Simulation summary

* otherwise hydrogen-saturated 2×1 silicon (001) surface, band of the rock of GeH3 bonded to Si (mixed with the rock of GeH3 bonded to Ge; motion of the slab's own bonds; 2 modes per cell) at the reacting site after the step Ge2H6(g) → GeH3* + GeH3* (at neighbouring atoms of two dimers in one row (bare Si and bare Ge)), lateral cell size 2.4 nm²: rev-vdW-DF2 (remark: not checked against measurements; the product may have lower forms) out-of-plane IR intensity per cell 0.3 km/mol
* amorphous SiO<sub>2</sub> with 4.1 × 10¹⁴ F atoms/cm², band of the symmetric Si-F stretch of F bonded to Si (one mode per cell), lateral cell size 1.5 nm²: rev-vdW-DF2 (remark: not checked against measurements; one small patch, and a learned potential made the glass) out-of-plane IR intensity per cell 3.4 km/mol